Simulation summary

Formula & Symmetry & Method & Volume [Å³ per atom] \\
\hline
nickel silver arsenide Ni$_{16}$Ag$_6$As$_7$ & Fm$\bar{3}$m & r²SCAN & 13 \\